Simulation summary

1. wurtzite GaN in P63mc, Fe on Ga's site, charge 0, spin 5/2, about C3v symmetry, nucleus: N with 3 Ga at 1.94 to 1.95 Å and 1 Fe at 1.96 Å, 1.96 Å from the atom with the most spin, mean of 3 alike: DD-PBE0 on HSE06 geometries ¹⁴N isotropic hyperfine coupling constant 4.63 MHz, dipolar hyperfine coupling T of ¹⁴N (A∥ = A$_{iso}$ + 2T) 1.02 MHz, e²Qq/h (¹⁴N) -0.77 MHz, integrated spin magnetization in the atom's Voronoi volume 0.173 electrons
2. interstitial H atom in the vicinity of the a-HfO$_{2}$/a-SiO$_{2}$ interface, d = 3.8 Å from interface 1 into a-HfO$_{2}$, bonding: 1 O (q = +1), 3 Hf (q = -1): DFT-HSE06 (remark: one site in one model; a metastable level; this method missed its lab check; includes rebonding) vertical transition level relative to the a-HfO$_{2}$ valence band maximum, q = 0 → -1 4.97 eV, E(q = -1, geometry of q = 0) − E(q = -1, relaxed geometry) 3.12 eV, vertical transition level relative to the a-HfO$_{2}$ valence band maximum, q = -1 → 0 0.14 eV, E(q = 0, geometry of q = -1) − E(q = 0, relaxed geometry) 1.71 eV, total mass-weighted displacement, 0/-1 6.1 amu^½ Å
3. P42/nmc tetragonal Hf$_{0.5}$Zr$_{0.5}$O$_{2}$ containing 3.12% germanium on the metal sites, zero pressure, one Zr$_{16}$Hf$_{15}$GeO$_{64}$ SQS: DFT-HSE06 (remark: not checked against measurements) pseudocubic short-axis length 5.062 Å, pseudocubic lattice parameter b$_{pc}$, with a$_{pc}$ ≤ b$_{pc}$ ≤ c$_{pc}$ 5.062 Å, pseudocubic long-axis length 5.193 Å
4. gas-phase reaction HfCpCl3 + Si(OOH)(OSiH3)3 → Hf(OOSi(OSiH3)3)Cl3 + CpH, second reactant: a molecular model of a hydroperoxide; surface modeled: silica: transition-state theory with Eckart tunneling on r2SCAN-D4//ωB97X-D3(BJ) (remark: not checked against measurements; another of the model's groups binds in the highest saddle, which may lie too low; part of the path wasn't followed, so the barrier may be higher) log10(k$_{∞}$/cm³ molecule⁻¹ s⁻¹) at 100 °C -21.4, log10(k$_{∞}$/cm³ molecule⁻¹ s⁻¹) at 200 °C -20.8, log10(k$_{∞}$/cm³ molecule⁻¹ s⁻¹) at 300 °C -20.3, log10(k$_{∞}$/cm³ molecule⁻¹ s⁻¹) at 400 °C -19.9
5. rearranged OH-bearing amorphous SiO$_{2}$ surface at an adsorbed HF coverage of 5.5 nm⁻², 1.45 nm² supercell: r2SCAN+rVV10 (remark: a rebuilt layer, which a real surface needn't reach; one patch of a glass that a learned potential made) number of back bonds broken in the simulation cell 6
6. I2(ads) on NiSi$_{2}$(111) with Si termination: detailed balance with unit sticking on r2SCAN+rVV10//rev-vdW-DF2 (remark: the same calculation in rev-vdW-DF2 missed its lab check on binding energies) desorption rate constant at 200 °C, log10(k/s⁻¹) 5.8, desorption rate constant at 300 °C, log10(k/s⁻¹) 7.4, desorption rate constant at 400 °C, log10(k/s⁻¹) 8.5
7. reduced-density amorphous InGaZnO$_{4}$ (ρ = 4.75 g cm⁻³), O atom (bonded to 2 Ga and 1 Zn; 3.71 Å from the defect) at interstitial H (charge +1; as a hydroxyl; nearest metals Ga at 2.4 Å, In at 2.7 Å, Ga at 3.3 Å, Zn at 3.5 Å and Ga at 3.7 Å): HSE06 on r2SCAN geometries (remark: such values missed their lab check; a learned potential made the glass) ¹⁷O quadrupole coupling C_Q (eQV_zz/h) 5.39 MHz
8. HfO$_{2}$ in the polar orthorhombic Pca2_1 structure with La replacing 6.25% and Si replacing 3.12% of the cations, charge-balanced by vacancies on 1.56% of the O sites, zero pressure, one Hf$_{29}$La$_{2}$SiO$_{63}$ SQS: DFT-HSE06 (remark: not checked against measurements; a more distorted form of the stress-free polar phase is lower) a lattice parameter 5.286 Å, b 5.076 Å, unit-cell parameter c 5.102 Å
9. rutile TiO2, (001) film at -2% biaxial strain, space group P42/mnm: r2SCAN+rVV10 (remark: not checked against measurements) strain-induced energy change ΔE from the zero-stress state 31.3 meV per formula unit, mean of the two in-plane principal stresses (tension taken as positive) -8.4 GPa
10. the reaction Ru(tmm)(CO)2* → Ru(tmm)(CO)* + CO* on Ru(0001), tmm: trimethylenemethane: rev-vdW-DF2 (remark: this method puts whole depositions too far uphill) energy of reaction with all species adsorbed separately -0.39 eV
11. O vacancy near the amorphous Al$_{2}$O$_{3}$/amorphous SiO$_{2}$ interface, 3.0 Å deep in the a-SiO$_{2}$ layer measured from interface 2, bonded to 2 Si: HISS (remark: one site in one model; not converged with the cell's size; the same calculation in HSE06 missed its lab check) (+2/0) charge transition level above the a-Al$_{2}$O$_{3}$ VBM 2.96 eV
12. amorphous indium gallium zinc oxide with an atomic ratio of In:Ga:Zn = 2:1:2, nearest metal to an H on metal at an O vacancy holding one H (charge -1; with two electrons trapped on metals): LAK on r2SCAN geometries (remark: such values missed their lab check, which had only other elements; a learned potential made the glass; most sites may ionize in a larger cell; some sites aren't minima in HSE06; some sites include a lasting rearrangement of the glass; most sites are probably less stable than at charge +1) mean abs(C_Q) of ¹¹⁵In over 5 sites where the atom is In 293 MHz, magnitude of the ¹¹⁵In NQCC C_Q, lowest of 5 In-occupied sites 175 MHz, ¹¹⁵In C_Q magnitude (max. of 5 In sites) 495 MHz, spread (1 s.d.) in the absolute value of the nuclear quadrupole coupling constant C_Q of ¹¹⁵In among 5 sites where the atom is indium 134 MHz
13. hydrolytic cleavage of Si–H by liquid water in the Si(GeH$_{3}$)F$_{2}$–H cluster representing SiGe, neat H₂O, associative path, 3 added explicit H₂O: ωB97M-V/C-PCM//B3LYP-D4 (remark: this method missed its lab check) Gibbs free energy barrier at 25 °C (largest rise from the reactants or any preceding minimum) 73.0 kJ/mol, log10 of the Eyring rate constant per bond (s⁻¹) in pure water at 25 °C 0.0
14. pristine p(2×2)-reconstructed Si(100) with buckled dimers, Cl atom (bonded to Si of the surface) of reacted SiCl2 (split into ClSi (on Si) and Cl (on Si)), surface coverage 0.85 nm⁻²: HSE06 ΔSCF on r2SCAN+rVV10 geometries (remark: its lab check passed, but had no case like this; other products may be lower) Cl 2p3/2 core-level binding energy (CLBE, from the surface's pre-adsorption vacuum level, aligned to one measured peak) 203.98 eV
15. t-HfO$_{2}$ (001) slab in vacuum (P42/nmc, 12 cation layers), indices based on a 3.6 × 3.6 × 5.2 Å unit cell, bare surfaces: r2SCAN on r2SCAN+rVV10 geometries (remark: not checked against measurements) surface energy (mean of both faces) 1.48 J/m2, E − E(bulk monoclinic P21/c) 343.8 meV per cation, bulk energy difference ΔE, parent phase minus monoclinic (P21/c) phase 147.5 meV per cation, vacuum-level difference ΔE$_{vac}$ between the two sides (absolute value) 0.00 eV
16. the aqueous cleavage of the Si-O bond of SiF3-OSi(OH)3 (a cluster model of SiO2) by H2F3⁻, 3 further explicit waters, etchant at 1 mol/L, associative path: LC-ωPBE-D3(BJ)/SMD//B3LYP-D4 (remark: this method missed its lab check) ΔG(TS4) vs. separated reactants (Si-O breaks, H transfer, 25 °C) -14.1 kJ/mol, relative Gibbs energy of the post-reaction complex (25 °C, separated reactants as zero) -52.9 kJ/mol